Simulation summary

Within LAK, InGaN₂ (R3̄m, #166) (ε_biax = +0.8% in the (101̄0) plane) is found to have a volume per atom of 11.4 A^3/atom.
Cs2TlCl3 (Immm) (+1.5% biaxial strain in the (001) plane) was studied in r2SCAN, where its volume per atom equals 40.1 A^3/atom.